Computed values

PbCd3Se2S2 in C2, monoclinic; r2SCAN (remark: without LO-TO splitting); highest-frequency Γ mode without LO–TO splitting 284 cm^-1
Ru4C2SSe in P-6m2; MACE-MPA-0 (machine-learned potential) (remark: without LO-TO splitting); highest-frequency Γ mode without LO–TO splitting 282 cm^-1
CaMnF6 in R-3, +1.5% biaxial strain in the (0001) plane, other dimensions held; HSE06 (remark: without LO-TO splitting); highest-frequency Γ mode without LO–TO splitting 655 cm^-1
Mg3Zr2 in R-3m, rhombohedral, +3% (0001) biaxial strain; PBEsol (remark: without LO-TO splitting); highest-frequency Γ mode without LO–TO splitting 243 cm^-1
BaSrTe2 in R-3m; r2SCAN (remark: without LO-TO splitting); highest-frequency Γ mode without LO–TO splitting 133 cm^-1
Zr2NbIr2 in Immm, orthorhombic; r2SCAN (remark: without LO-TO splitting); highest-frequency Γ mode without LO–TO splitting 233 cm^-1
Cd4Zn2Se2Te3S in P1, triclinic, (100) in-plane biaxial strain of +2%, no out-of-plane cell relaxation; PBEsol (remark: without LO-TO splitting); highest-frequency Γ mode without LO–TO splitting 262 cm^-1
TlSiP in R3m, rhombohedral; PET-MAD-S 1.6 (machine-learned potential) (remark: without LO-TO splitting); highest-frequency Γ mode without LO–TO splitting 462 cm^-1
Cu2HgPbS4 in I-42m, at 4 GPa; r2SCAN (remark: without LO-TO splitting); highest-frequency Γ mode without LO–TO splitting 321 cm^-1
CsLiTeCl6 in P312, trigonal; PET-MAD-S 1.6 (machine-learned potential) (remark: without LO-TO splitting); highest-frequency Γ mode without LO–TO splitting 307 cm^-1
Cu2GeS2Te in Imm2, orthorhombic, uniaxially strained by +2% along [010]; SevenNet-l3i5 (machine-learned potential) (remark: without LO-TO splitting); highest-frequency Γ mode without LO–TO splitting 311 cm^-1
Rh2Cu3 in I4/mmm, tetragonal; r2SCAN (remark: without LO-TO splitting); highest-frequency Γ mode without LO–TO splitting 246 cm^-1